According to DFT-LDA, filled skutterudite Os4EuSb12 has a spin contribution to the Eu magnetic moment of 6.76 Bohr magnetons and a spin contribution to the Os magnetic moment of 0.06 Bohr magnetons.